DFT results

We ran rev-vdW-DF2 on Zn substituting for one Al atom in the outermost atomic layer of Al-terminated RuAl(100) (remark: this method missed its lab check on pure metals) and found that its E_sub (Zn replacing Al, solid Zn and Al as references) is 0.69 eV and its E_seg (vs. equivalent site 5.8 Å deep, negative when this site is preferred) is -1.01 eV.
We ran RPBE on rescaled rev-vdW-DF2 geometries on Mo in place of one Si atom 4.4 Å below the Si-terminated C54-TiSi2(111) surface (axes a < b < c) (remark: the same calculation in rev-vdW-DF2 missed its lab check on pure metals; the clean surface is partly reconstructed) and found that its E_sub (Mo replacing Si, solid Mo and Si as references) is 1.57 eV.